Computed values

We ran RPBE on r²SCAN+rVV10 geometries on a shorted capacitor of polar (Pca21) Hf0.5Zr0.5O2 (001) between TaN(001) electrodes (8 cation planes thick, ordered alloy, rock-salt TaN strained to fit the film, abrupt single-domain model, polarization counted from cubic fluorite) (remark: the same calculation in r2SCAN+rVV10 missed its lab check; the electrode is strained by up to 6.9%; includes any change in the interface's bonding) and found that its n-type Schottky barrier for P away from the electrode relative to P toward it is 0.27 eV.

When the reaction Zn* + 2 F* + 2 Hdmae(g) → Zn vacancy + Zn(dmae)2(g) + 2 HF(g) (dmae = 2-dimethylaminoethoxide) at a top Zn atom (originally bonded to 4 F and 1 O) on fluorinated (10-10)-oriented wurtzite ZnO, fluorine areal density 11.9×10¹⁴ cm⁻² (1.34 nm² surface cell) is calculated with r²SCAN+rVV10 (remark: this method missed its lab check on which materials etch; the surface is metastable, as it has a lower form), the overall reaction energy per atom removed is 2.32 eV.

We ran r²SCAN+rVV10 on lone Ni adatom on a suspended 1H-MoS2 sheet, one layer thick, strained 6% in biaxial tension, with two nearest S vacancies on opposite surfaces (remark: this method missed its lab check) and found that its E_ads at the most favorable site, referenced to the isolated atom, positive for binding is 5.13 eV, its most favourable site energy per Ni atom relative to bulk Ni is -0.28 eV and its energy relative to an adatom on the pristine sheet at its deepest site is -1.56 eV.

When N on O's site near the interface of amorphous HfO2 on amorphous InGaZn4O7 (6.7 Å into the amorphous InGaZn4O7 from interface 1) is calculated with DFT-HSE06 (remark: one site in one model; a metastable level; the glass itself may hold the carrier; includes a wider rearrangement of the stack; this method missed its lab check), the +1/0 trap level above the valence band edge of amorphous InGaZn4O7 is 1.84 eV.

When the gas-phase reaction RhCp(CO)(PH3) → RhCp(PH3) + CO is calculated with a collision-limit estimate on r²SCAN-D4//PBE0-D3(BJ) (remark: not checked against measurements; a species has a lower, rearranged form), the upper limit of log10 k∞ (k∞ in s⁻¹) at 200 °C is -10.1, the upper limit of log10 k∞ (k∞ in s⁻¹) at 300 °C is -5.1 and the upper limit of log10 k∞ (k∞ in s⁻¹) at 400 °C is -1.6.

We ran r²SCAN ΔSCF on r²SCAN+rVV10 geometries on an N atom (bonded to 2 C and Hf, and to Hf of the surface; N-C 1.46 to 1.48 Å, N-Hf 2.34 Å, N-surface Hf 2.38 Å) of intact adsorbed HfCp(NMe2)3 on pristine monoclinic HfO2(-111) (θ = 0.76 nm⁻²) (remark: its lab check passed, but had no case like this) and found that its N 1s core ionization energy (relative to the vacuum level of the surface with no adsorbate, calibrated using one experimental peak) is 403.27 eV.

When a full inhibitor layer of FC6H4NH2 (bound by FC6H4NH2 → C6H5NF* + ½ H2) on bare W(110) (1.48 nm² cell, 2.7 molecules per nm²) is calculated with rev-vdW-DF2//r²SCAN+rVV10 (remark: r2SCAN+rVV10 missed its lab check on layers' densities and losses), the mean reaction energy per molecule is -2.34 eV and the adsorption reaction energy of the weakest-bound molecule in the layer (negative = exothermic) is -2.02 eV.

We ran DFT-r2SCAN on an Al substitutional on Ta (Al_Ta) in B1 tantalum monocarbide (remark: not checked against measurements) and found that its isotropic elastic dipole (positive for lattice expansion) is -5.6 eV.

When the reaction O-InCl2* + H2O → O-InCl(OH)* + HCl (co-reactant's ligand exchange; following O-H* + InCl3 → O-InCl2* + HCl; the grafted In is bonded to three O of the surface) on amorphous InGaZnO4 with 6.9 OH per nm² (1.16 nm² cell) is calculated with r²SCAN+rVV10 (remark: not checked against measurements; one patch of a glass that a learned potential made), the adsorption energy prior to reaction, negative for binding is -1.15 eV and the reaction energy ΔE, separated reactants → separated products is 0.57 eV.

When an O atom (bonded to 1 In, 1 Ga and 2 Zn at 1.85 to 2.39 Å) in In-Ga-Zn oxide (amorphous, 3:2:1 metal atomic ratio) (pristine, quenched model 1) is calculated with DFT-r2SCAN (remark: such values missed their lab check; a learned potential made the glass), the electric quadrupole coupling constant C_Q of the O-17 nucleus is -2.58 MHz and the asymmetry ηQ of the quadrupole coupling tensor is 0.42.

When the reaction SiCl3CH2CHCH2* → CH2CHCH2* + SiCl3* on Si-terminated PtSi(011) (axes b < a < c) is calculated with r²SCAN+rVV10//rev-vdW-DF2 (remark: not checked against measurements), the ΔEr (each adsorbed species calculated separately) is -0.55 eV.

When an Er substitutional on Si (Er_Si) in β-silicon carbide (charge state -1) is calculated with DFT-PBEsol (remark: from a small supercell, whose images affect the defect strongly), the Er-C bond length (4 nearest C atoms) is 2.18 angstrom and the force constant k of the Er–C stretch (4 nearest C atoms) is 13.3 eV/Å².

We ran optB88-vdW//rev-vdW-DF2 on the reaction Rh(cyclo[CCHCHCHCH])(cod)* → Rh(cod)* + cyclo[CCHCHCHCH]* on Rh(211) (cod: 1,5-cyclooctadiene) (remark: this method puts whole depositions too far uphill) and found that its ΔEr (each adsorbed species calculated separately) is -0.37 eV.

We ran RPBE//rev-vdW-DF2 on the reaction Si2H6* → 2 SiH3* on Si-terminated tetragonal MoSi2(112) precovered with 16.9 Si per nm² (surface cell area 1.24 nm²) (remark: the layer has a lower arrangement that the search missed; the surface itself rearranges; counts from the reactant's rearranged layer) and found that its energy of the activated complex relative to the reactant in the gas phase is 1.20 eV and its coverage-induced shift of the transition-state energy from its clean-surface value, both relative to the gas phase is 0.26 eV.

When a Ta atom (in C8H24N4Ta; bonded to 4 N, and to Si of the surface) of reacted Ta(NMe2)5 (split into C6H18N3Ta (on Si) and 2 × C2H6N (on Si)) on unpassivated silicon (100) in the p(2×2) tilted-dimer structure (θ = 0.85 nm⁻²) is calculated with r²SCAN ΔSCF on r²SCAN+rVV10 geometries (remark: not checked against measurements; other products may be lower; less sure for a transition metal in a compound), the initial-state part of the Ta 4f7/2 shift (relative to Ta bonded to 5 N in gaseous Ta(NMe2)5) is 2.57 eV.

When CH3C(CH)NCCH2 on the Si-terminated (111) surface of CoSi2 is calculated with optB88-vdW//rev-vdW-DF2 (remark: the same calculation in rev-vdW-DF2 missed its lab check), the formation energy E_f with respect to gaseous CH4, NH3 and H2 is 5.35 eV.

When an O atom (in MoO2; bonded to Mo, and to Ti of the surface; one of 2 alike) of the adsorbed product of the step MoO2Cl* → MoO2* + Cl* (earlier: MoO2Cl2 dissociates at its bond to Cl) on bare TiN(100) (coverage 0.86 per nm²) is calculated with r²SCAN ΔSCF on r²SCAN+rVV10 geometries (remark: not checked against measurements; the product may have lower forms), the ΔBE(O 1s) vs. O bonded to Mo in MoO2Cl2(g) (adsorbate-free surface work function Φ added) is -5.97 eV, the O 1s XPS shift due to initial-state effects, relative to Mo-bound O in MoO2Cl2 vapor, after adding the work function of the surface without adsorbate is -3.11 eV and the electronic relaxation part of the work-function-corrected oxygen 1s XPS shift vs. O attached to Mo in MoO2Cl2 vapour (Φ of the adsorbate-free surface added) is -2.86 eV.

We ran HSE06-D3(BJ)//r²SCAN+rVV10 on the etch step (*O)3Si(CH3) + HCl(g) → (*O)3SiCl + CH4(g) (HCl replacing CH3) on α-cristobalite SiO2 cut along the (101) plane and hydroxylated to 4.9 Q³ Si–OH groups per nm² (1.63 nm² surface cell) (remark: r2SCAN+rVV10 missed its lab check on barriers) and found that its barrier height ΔE‡ above the adsorbed pre-reaction complex is 2.03 eV, its ΔE‡ measured from the separated reactants is 1.64 eV and its E(TS) − E(adsorbed products) is 2.64 eV.

When wurtzite GaN with 4.17% B on the cation sublattice (zero stress, one Ga46B2N48 special quasirandom structure (SQS)) is calculated with DFT-r2SCAN (remark: not checked against measurements), the static k value perpendicular to the c-axis at fixed strain is 9.74 and the static relative permittivity εr along c at constant strain is 10.73.

When an O atom (neighbours In at 2.16 Å (which has 5 O), In at 2.19 Å (5 O), In at 2.19 Å (3 O), In at 2.29 Å (5 O); 3.61 Å from the defect) at an O vacancy holding one H (charge 0; as H on metal; the missing O was bonded to 3 In; nearest metals In at 2.1 Å, In at 2.5 Å, In at 2.5 Å, In at 3.3 Å and In at 3.6 Å) in In2O3 in the amorphous phase is calculated with LAK on r²SCAN geometries (remark: not checked against measurements; a learned potential made the glass; it may ionize in a larger cell; this form is never the stable one in HSE06), the ¹⁷O Fermi contact term is -56.6 MHz, the ¹⁷O hyperfine coupling Axx (smallest-magnitude principal value) is -48.4 MHz, the ¹⁷O hyperfine principal value (intermediate in magnitude) is -48.7 MHz and the principal ¹⁷O hyperfine coupling constant of largest magnitude is -72.7 MHz.

When an F atom (bonded to H, and to Al of the surface; donating an H bond to O) of intact adsorbed HF on bare a-Al2O3 (θ = 0.90 nm⁻²) is calculated with r²SCAN ΔSCF on r²SCAN+rVV10 geometries (remark: its lab check passed, but had no case like this; one small patch, and a learned potential made the glass; at best metastable, as a reacted form is lower), the F 1s core ionization energy (relative to the vacuum level of the surface with no adsorbate, calibrated using one experimental peak) is 692.58 eV.

When the gas-phase reaction ZnCl2(OMe2) → ZnCl2 + Me2O is calculated with ωB97M(2)//PBE0-D3(BJ) (remark: not checked against measurements), the bond dissociation energy at 298 K (as an enthalpy) is 71.1 kJ mol⁻¹.

When gaseous VO(OH)2⁺ (singlet, cation of: dihydroxooxovanadium) is calculated with ωB97X-D3(BJ), the minimum center–ligand bond length r(V–O) is 1.521 angstrom, the longest V–O distance from the central atom to a ligand is 1.704 angstrom, the smallest oxygen–vanadium–oxygen angle is 112 degrees and the largest oxygen–vanadium–oxygen bond angle is 114 degrees.

When a Ga atom (neighbours O at 1.82, 1.92 and 1.92 Å; nearest metal Zn at 3.06 Å; 1.77 Å from the defect) with the most spin in its sphere at an O vacancy (charge +1; the missing O was bonded to 2 Ga and 1 Zn; nearest metals Ga at 1.8 Å, Zn at 2.2 Å, Ga at 2.9 Å, Zn at 2.9 Å and Ga at 3.2 Å) in non-crystalline Ga-Zn oxide of metal composition Ga:Zn = 1:1 is calculated with DFT-r2SCAN (remark: a learned potential made the glass; this form is never the stable one in HSE06), the s-orbital spin population in the atom's PAW sphere is 0.139 electrons, the p-projected spin density integrated over the atomic PAW sphere is 0.125 electrons and the spin-up minus spin-down d occupation in the atom's PAW sphere is 0.001 electrons.

We ran r²SCAN+rVV10//rev-vdW-DF2 on CCHCH2CC(ads) → CCHCHCC(ads) + H(ads) on the Ru(0001) surface (remark: not checked against measurements) and found that its ΔEr (each adsorbed species calculated separately) is -0.29 eV.

When AlH(N(CH3)2) adsorbed on Al-terminated Al3Ta(110) is calculated with r²SCAN+rVV10//rev-vdW-DF2 (remark: the same calculation in rev-vdW-DF2 missed its lab check), the formation energy ΔEf with respect to solid aluminum and gaseous CH4, NH3 and H2 is 0.69 eV.

When solid Lu(C2H12B2N)3(thf) (C2H12B2N has SMILES [BH3-][N+]([BH3-])(C)C) (molecular crystal in the P21/c structure, primitive cell of 4 formula units) is calculated with r²SCAN+rVV10//rev-vdW-DF2 (remark: the same calculation in rev-vdW-DF2 missed its lab check on differences between like compounds), the energy of sublimation in the static-lattice approximation is 154.1 kJ mol⁻¹ and the subl. enthalpy (298 K, ΔE_static − 2RT approximation) is 149.1 kJ mol⁻¹.

When gaseous Ir(Me-amd)(C2H4)⁻ (doublet, anion of: (N,N'-dimethylacetamidinato)(ethylene)iridium) is calculated with ωB97X-D3(BJ), the r(Ir-N) (center to ligand) is 2.200 angstrom, the r(Ir-C) (center to ligand) is 2.049 angstrom, the C2H4-Ir-N angle is 150 degrees and the N–Ir–N angle is 60 degrees.

When intact adsorbed HF on clean Mo(110) surface (θ = 0.89 nm⁻²) is calculated with r²SCAN on r²SCAN+rVV10 geometries (remark: at best metastable, as a reacted form is lower), the post-adsorption work function φ is 4.63 eV.

When Ni(CO)4 adsorbed on Al/Ni-terminated NiAl(110) precovered with 3.2 CH3 per nm² (0.94 nm² cell) is calculated with optB88-vdW//rev-vdW-DF2 (remark: the same calculation in rev-vdW-DF2 missed its lab check on clean surfaces; it may split as it lands; it binds differently on the clean surface), the E_ads − E_ads(clean surface), positive if weaker is -1.22 eV.

When a Si dangling bond (backed by three N) near the interface of SiO2 on Si3N4 (model 2) (d_int = 2.4 Å (in a-Si3N4, from interface #2)) is calculated with DFT-HSE06 (remark: one site in one model; this method missed its lab check), the vertical defect level above the valence band edge of amorphous Si3N4, charge state 0 to -1 is 3.84 eV, the relaxation energy after the vertical transition from charge 0 to -1 is 1.29 eV, the vertical defect level above the valence band edge of amorphous Si3N4, charge state -1 to 0 is 1.21 eV, the relaxation energy after the vertical transition from charge -1 to 0 is 1.34 eV and the mass-weighted distortion ΔQ (0/-1) is 1.9 amu^½ Å.

When the reaction of aqueous Zn(HO2)2(H2O)3 with HO2⁻ to form Zn(HO2)3(H2O)2⁻ and H2O (ligand, in any protonation state: peroxide) is calculated with PBE0-D3(BJ)/SMD//B3LYP-D4 with 12 explicit outer waters (remark: the same calculation in ωB97M-V/SMD missed its lab check; the method's mean absolute error on like measurements is 2.2 log units), the decadic logarithm of the complexation constant at 25 °C is -0.9.